Computed values

[MACE-MPA-0 (machine-learned potential)] HfZr2NbO8 (Pmm2), -1% biaxial strain in the (001) plane: volume = 11 Å³/atom
[HSE06@PBE] BaSrHf2O6 (P4/mmm): theoretical smallest direct gap = 5.714 eV
[revPBE] InGaAlP3 (P3m1): electron effective mass = 0.13 m_e
[GGA-PBEsol] FeCoB2 (P2_1/m): density of states within about 0.2 eV of the Fermi level = 0.669 states/eV per atom, spin polarisation near the Fermi level = -67.28 %, largest spin moment on one atom = 0.979 μB
[r²SCAN0] Ag5HgSbO6 (P-31c): theoretical band gap = 1.6 eV
[HSE03] K2NiF4-type Ca2GeO4 (I4/mmm): theoretical band gap = 4.8 eV
[B3LYP] HfGeSi4N8 (F-43m): theoretical smallest direct gap = 5.073 eV
[PBE+D3(BJ)] HfPtSe4 (P2/m), ε_biax = -3.6% in the (100) plane: energy relative to the unstrained cell = 21.18 meV/atom, mean in-plane stress, positive in tension = -4.166 GPa
[GGA-PBEsol] GeZnO2 (P3m1): density = 4.946 g/cm³, mean distance to the nearest neighbour = 1.985 Å, lattice constant a = 3.222 Å
[WC] SrPbHf2O6 (I-42m) (remark: doubtful: it includes the strain energy of another functional's geometry): formation energy = -3.0 eV/atom
[SevenNet-0 (machine-learned potential)] AgLiTa2O6 (Cmmm): lowest optical phonon at the zone centre (negative if imaginary) = -224.1 cm⁻¹
[PBE+D3(BJ)] NbW3S8 (P-6m2), under 0.5 GPa pressure: change in volume = -0.912 %
[GFN1-xTB (tight binding)] Al8P7As (Pmm2) (remark: without LO-TO splitting): highest zone-center phonon = 419 cm-1
[GGA-PBE] Ga2S3 (R-3c), keeping the In2S3 lattice (remark: doubtful): density of states within about 0.2 eV of the Fermi level = 0.033 states/eV per atom
[PBEsol+D3(BJ)] CdMg4S4Te (R3m): elastic constant C13 = 39.82 GPa, elastic constant C33 = 75.06 GPa, elastic constant C44 = 1.35 GPa, Poisson's ratio (Hill average) = 0.448
[GGA-PBEsol] BiSbSeTe2, two-dimensional (2D) nanosheet: hole mass (harmonic mean over directions) = 0.276 m_e